DFT results

[r2SCAN+rVV10] pristine Mo(110), surface Mo atom (bonded to 10 Mo, and to Cl of the adsorbate; level with the adsorbate-free surface's top heavy atom; one of 8 alike) beside the adsorbed product of the step WCl4* → WCl3* + Cl* (earlier: WCl5 dissociates at its bond to Cl), adsorbed at a surface density of 0.89 × 10¹⁴ per cm² (remark: the product may have lower forms): d_min(Mo–Mo) = 2.64 Å, max. Mo-Mo bond distance = 3.15 Å, Mo(surface)-Cl(adsorbate) bond distance = 2.57 Å